Simulation summary

Task: estimate the r²SCAN result for Ag2UO2(PO4)2 in C2/m.
Answer: electron DOS mass m_de 9.2 m₀, effective density of states in the conduction band at 300 K 7e+20 cm⁻³, ΔE to next CB (same spin) 0.00 eV, hole effective mass 3.2 m₀, m_dh* 4.2 m₀ and effective DOS N_v (T = 300 K) 2.2e+20 cm⁻³

Q: What does r²SCAN+rVV10 give for Cs6AmS4 in P63mc?
A: The electron DOS mass m_de is 0.80 m₀, the effective density of states in the conduction band at 300 K is 1.8e+19 cm⁻³, the ΔE to next CB (same spin) is 0.64 eV, the m_dh* is 25 m₀, the effective DOS N_v (T = 300 K) is 3.2e+21 cm⁻³ and the valence-band separation E_v1 − E_v2 within the VBM spin channel is 0.00 eV.

Q: What does r²SCAN give for Y5Ir2O12 in C2/m?
A: The electron DOS mass m_de is 14 m₀, the effective density of states in the conduction band at 300 K is 1.3e+21 cm⁻³, the ΔE to next CB (same spin) is 0.02 eV, the hole effective mass is 5.9 m₀, the m_dh* is 9.3 m₀ and the effective DOS N_v (T = 300 K) is 7.1e+20 cm⁻³.

Task: estimate the r²SCAN result for La4PdO7 in C2/m.
Answer: electron DOS mass m_de 1.4 m₀, effective density of states in the conduction band at 300 K 4.2e+19 cm⁻³, CB1–CB2 separation 3.32 eV, hole effective mass 2.3 m₀, m_dh* 5.8 m₀ and effective DOS N_v (T = 300 K) 3.5e+20 cm⁻³

Task: estimate the r²SCAN+rVV10 result for Bi2Sn3Se6 in R-3m.
Answer: electron DOS mass m_de 0.26 m₀, effective density of states in the conduction band at 300 K 3.3e+18 cm⁻³, CB1–CB2 separation 0.60 eV, hole effective mass 0.35 m₀, m_dh* 1.5 m₀ and effective DOS N_v (T = 300 K) 4.6e+19 cm⁻³

Task: estimate the r²SCAN+rVV10 result for C13H17NO3 in Cc.
Answer: electron DOS mass m_de 5.7 m₀, effective density of states in the conduction band at 300 K 3.4e+20 cm⁻³, CB1–CB2 separation 0.01 eV, hole effective mass 47 m₀, m_dh* 20 m₀ and effective DOS N_v (T = 300 K) 2.3e+21 cm⁻³

Q: What does r²SCAN+rVV10 give for Cs2MnSiS4 in Fddd?
A: The electron DOS mass m_de is 4.6 m₀, the effective density of states in the conduction band at 300 K is 2.5e+20 cm⁻³, the ΔE to next CB (same spin) is 0.00 eV, the hole effective mass is 17 m₀, the m_dh* is 8.5 m₀ and the effective DOS N_v (T = 300 K) is 6.2e+20 cm⁻³.

Task: estimate the r²SCAN+rVV10 result for C8H21NO4S in P-1.
Answer: electron DOS mass m_de 1.3 m₀, effective density of states in the conduction band at 300 K 3.9e+19 cm⁻³, CB1–CB2 separation 0.55 eV, hole effective mass 10 m₀, m_dh* 8.6 m₀ and effective DOS N_v (T = 300 K) 6.3e+20 cm⁻³

Task: estimate the r²SCAN result for Rb2S2O3·H2O in C2/m.
Answer: electron DOS mass m_de 0.76 m₀, effective density of states in the conduction band at 300 K 1.7e+19 cm⁻³, CB1–CB2 separation 0.20 eV, hole effective mass 5.8 m₀, m_dh* 5.6 m₀ and effective DOS N_v (T = 300 K) 3.3e+20 cm⁻³

Task: estimate the r²SCAN result for SrEuH2Cl2 in P4mm.
Answer: electron DOS mass m_de 0.40 m₀, effective density of states in the conduction band at 300 K 6.3e+18 cm⁻³, ΔE to next CB (same spin) 0.93 eV, energy separation to the opposite-spin conduction band minimum 0.19 eV, m_dh* 45 m₀ and effective DOS N_v (T = 300 K) 7.6e+21 cm⁻³

Task: estimate the r²SCAN result for LiCuMg2O4 in C2/c.
Answer: electron DOS mass m_de 1.3 m₀, effective density of states in the conduction band at 300 K 3.5e+19 cm⁻³, CB1–CB2 separation 0.59 eV, hole effective mass 3.1 m₀, m_dh* 7.1 m₀ and effective DOS N_v (T = 300 K) 4.7e+20 cm⁻³

Task: estimate the r²SCAN+rVV10 result for FrK2I3 in P-3m1.
Answer: electron DOS mass m_de 0.35 m₀, effective density of states in the conduction band at 300 K 5.3e+18 cm⁻³, CB1–CB2 separation 1.22 eV, hole effective mass 2.8 m₀, m_dh* 3.0 m₀ and effective DOS N_v (T = 300 K) 1.3e+20 cm⁻³